Crystal & Symmetry & System & Method & Result \\
\hline
B1 LuN & - & (001) slab, 11.8 Å film & PBE+rVV10L & electron affinity 3.2 eV \\
RuIrGe2 & Pmn21 & (010) surface, 17.6 Å film & DFT (PBEsol) & surface energy 2.4 J/m2 \\